Simulation summary

MS1 gives MoP in Fm-3m a formation energy per atom of 0.20 eV per atom. GGA-PBEsol gives CsClF2 in R-3m a formation energy per atom of -1.76 eV per atom. SevenNet-l3i5 (machine-learned potential) predicts that fergusonite LuNbO4 has a formation energy per atom of -3.12 eV per atom. r²SCAN gives CuAu2In in P4/mmm a formation energy per atom of -0.10 eV per atom. HSE predicts that Li3N in Pm-3m has a formation energy per atom of -0.37 eV per atom. In the lab, Li3N (P6/mmm) shows a formation enthalpy of -164.93 kJ/mol, or -0.42735 eV/atom (298 K, solution calorimetry). HSE gives La2TlTe in Cmcm a formation energy per atom of -1.20 eV per atom. r2SCAN+D3(BJ)-ATM+SOC gives BaGaSiF in P4/nmm a formation energy per atom of -1.77 eV per atom. HSE gives B3PAsSb in P3m1 (remark: doubtful: it includes the strain energy of another functional's geometry) a formation energy per atom of 0.02 eV per atom. GGA-PBEsol predicts that La2Fe2Al2C in C2/m has a formation energy per atom of -0.30 eV per atom. DFT-LDA gives ordered Mg0.25Hg0.75S in P3m1 a formation energy per atom of -0.57 eV per atom. r²SCAN gives Mg3MoAs4 in Pmn21 a formation energy per atom of -0.32 eV per atom. HSE predicts that Si3C in P63mc has a formation energy per atom of 0.31 eV per atom. SevenNet-l3i5 (machine-learned potential) predicts that BaLaZn2Ge2 in P-3m1 has a formation energy per atom of -0.63 eV per atom. GGA-PBEsol gives Ta2ZrC2Si in I4mm a formation energy per atom of -0.37 eV per atom. GGA-PBEsol gives CaGeO2S in P4mm a formation energy per atom of -1.90 eV per atom. HSE predicts that SrAuO2 in C2/m has a formation energy per atom of -1.53 eV per atom.